Calculated properties

rev-vdW-DF2 run on Y4Ag2ZnAl (space group R-3m) finished: DOS within ~0.2 eV of E_F = 0.958 states/eV per atom
LDA run on orthorhombic Ti4Fe2As3 (space group Amm2) finished: DOS within ~0.2 eV of E_F = 0.852 states/eV per atom, spin polarisation in the vicinity of the Fermi level = -24.52 %, maximum spin magnetic moment on a single atom = 1.750 μB
BEEF-vdW run on Nb5Mn (space group P4/mmm), neutral Nb vacancy (next to 4 Mn and 10 Nb), 24-atom cell, Nb-rich (remark: doubtful: it includes the strain energy of another functional's geometry) finished: E_form = 3.5 eV
LDA run on monoclinic Na2Ti6O13 (sodium hexatitanate) (space group C2/m), Cd_{Na} center, 1 of 4 replaced (remark: doubtful: it includes the strain energy of another functional's geometry) finished: substitution energy E_sub = 3.2 eV